{"formula": "RhZn", "sg": "C2/m", "xc": "r²SCAN", "average volume of rhodium atoms by Bader partitioning [Å3]": 16.0, "average volume of zinc atoms by Bader partitioning [Å3]": 11.1}
{"formula": "YbAlB4", "sg": "Pbam", "xc": "r²SCAN", "average volume of ytterbium atoms by Bader partitioning [Å3]": 12.8, "average volume of aluminum atoms by Bader partitioning [Å3]": 4.5, "average volume of boron atoms by Bader partitioning [Å3]": 10.5}
{"formula": "ZrCo6Zn6", "sg": "Immm", "xc": "r²SCAN", "average volume of zirconium atoms by Bader partitioning [Å3]": 14.4, "average volume of cobalt atoms by Bader partitioning [Å3]": 12.6, "average volume of zinc atoms by Bader partitioning [Å3]": 13.4}
{"formula": "K2PbCeBr8", "sg": "P2/m", "xc": "r²SCAN+rVV10", "average volume of potassium atoms by Bader partitioning [Å3]": 22.0, "average volume of lead atoms by Bader partitioning [Å3]": 26.1, "average volume of cerium atoms by Bader partitioning [Å3]": 18.9, "average volume of bromine atoms by Bader partitioning [Å3]": 43.5}
{"formula": "V4AuC2S", "sg": "P-6m2", "xc": "r²SCAN", "average volume of vanadium atoms by Bader partitioning [Å3]": 8.6, "average volume of gold atoms by Bader partitioning [Å3]": 21.7, "average volume of carbon atoms by Bader partitioning [Å3]": 11.0, "average volume of sulfur atoms by Bader partitioning [Å3]": 16.3}
{"formula": "Sc6InAs2Te3", "sg": "C2/m", "xc": "r²SCAN", "average volume of scandium atoms by Bader partitioning [Å3]": 12.2, "average volume of indium atoms by Bader partitioning [Å3]": 35.9, "average volume of arsenic atoms by Bader partitioning [Å3]": 32.0, "average volume of tellurium atoms by Bader partitioning [Å3]": 37.6}
{"formula": "In2Se", "sg": "C2/m", "xc": "r²SCAN+rVV10", "average volume of indium atoms by Bader partitioning [Å3]": 25.4, "average volume of selenium atoms by Bader partitioning [Å3]": 29.6}
{"formula": "Ir2CuB2", "sg": "I4/mmm", "xc": "r²SCAN", "average volume of iridium atoms by Bader partitioning [Å3]": 16.2, "average volume of copper atoms by Bader partitioning [Å3]": 10.7, "average volume of boron atoms by Bader partitioning [Å3]": 5.5}